First-principles data

We ran ωB97M-V/SMD//B3LYP-D4 on the wet-etch step in which aqueous HF2⁻ breaks the Si-Ge bond of the SiGe cluster model Si(OH)F2-GeH3 (extra explicit waters: 3, etchant: 1 M, mechanism: associative) (remark: this method missed its lab check; the change with temperature is unreliable; ωB97M-V's barriers for Ge and SiGe are far above those from measured etch rates) and found that its ΔG‡ at 80 °C (maximum rise in G from the reactants or any prior minimum) is 44.2 kJ mol⁻¹ and its log10 of the Eyring rate constant per bond (s⁻¹) at 80 °C and 1 M etchant is 6.3.